First-principles data

Compound & Symmetry & System & Method & Remark & Result \\
\hline
Y3ScH(110) slab & Pm-3m & - & r2SCAN+rVV10 & - & work function Φ 3.1 eV \\
Ba3Sb2O3 & P63mc & - & an optimally tuned hybrid (PBE-based) & - & tuned short-range exact-exchange mixing parameter 28.8 %; WF spread Ω for the orbital used to tune the hybrid 7.04 Å² \\
RbBi2Br7 & P-1 & - & r2SCAN+rVV10 & - & calculated Eg 3.2 eV \\
Lu5In2Te8 & P2/m & - & r2SCAN+rVV10 & - & calculated Eg 0.0 eV \\
Pb3Mg4TiO12 & Pbca & - & HSE06 & - & calculated Eg 2.4 eV \\
BaPd2Si(101) slab & Pnma & - & r²SCAN & - & E_surf 0.8 J/m2 \\
SiC: 4H-SiC with 2 O and 1 H added, structure 467d80 & - & - & our DFT code (PBEsol) & - & energy relative to the starting structure 0.91 eV \\
Ca2GdTaO6 double perovskite & - & - & r²SCAN & - & mass per unit volume 6.42 g cm⁻³; energy above the convex hull of competing phases 16 meV/atom; cohesive energy (E_coh) 6.74 eV per atom \\
CaCuN & P4/mmm & - & r²SCAN & - & mass per unit volume 4.26 g cm⁻³; cohesive energy (E_coh) 4.16 eV per atom; Fermi-level density of states 0.151 per eV per atom \\
Ba2Ca(O2)3 & P21/c & - & r2SCAN+rVV10 & - & mass per unit volume 4.96 g cm⁻³; energy above the convex hull of competing phases 49 meV/atom; cohesive energy (E_coh) 4.78 eV per atom \\
NaCl-type SnAs & - & - & PBE & - & calculated Eg 0.0 eV \\
Σ5(310) symmetric tilt grain boundary of V with segregated B and C & - & - & VASP (PBEsol) & - & GB energy -1.37 J/m2; grain-boundary segregation energy E_seg -2.14 eV per solute; Rice–Wang embrittling potency -1.40 eV per solute \\
GaAs with 50% GaP, doped with 10^18.9 cm⁻³ Mg, grown at 1000 °C with anion share 0.8 and 10^−2 bar of hydrogen, annealed at 500 °C & - & - & our DFT code (r2SCAN) & in holes, at the solubility limit & log10 of the doping limit in cm⁻³ 19.69 \\
brown phase BaNd2CuO5(201) slab & - & - & r²SCAN & - & E_surf 1.2 J/m2 \\
LaPdGeSi2 & I4mm & - & r²SCAN & - & mass per unit volume 6.51 g cm⁻³; energy above the convex hull of competing phases 37 meV/atom; cohesive energy (E_coh) 4.95 eV per atom; Fermi-level density of states 0.22 per eV per atom \\
CsCl-type RuSi & Pm-3m & - & r2SCAN+rVV10 & - & net magnetization 0.0 μB/atom \\
F-Si(NH)-Si-NH2 surface dimer at ε = +1% & - & - & PBE & - & steric and strain contribution to the energy 0.92 eV per dimer; E_ion 4.22 eV \\
NbSe2Cl2 & P-1 & - & r2SCAN+rVV10 & - & formation enthalpy -1.2 eV per atom \\
CaRhSi & P4/nmm & (001) surface & r²SCAN & - & E_surf 0.5 J/m2 \\
BaSr2Pt3 & Cmcm & - & r2SCAN+rVV10 & - & mass per unit volume 9.23 g cm⁻³; energy above the convex hull of competing phases 36 meV/atom; cohesive energy (E_coh) 4.89 eV per atom; Fermi-level density of states 0.12 per eV per atom \\
HfFeSb & F-43m & - & r²SCAN & - & net magnetization 0.3 μB/atom \\
IrCuAs4 & P2/m & - & r2SCAN+rVV10 & - & cell volume per atom 18 Å³/atom \\
Cd(NH3)2Br2 & Cmcm & - & r2SCAN+rVV10 & - & net magnetization 0.0 μB/atom \\
ErNiSb2 & P4/nmm & - & r²SCAN & 4f levels left out & calculated Eg 0.0 eV \\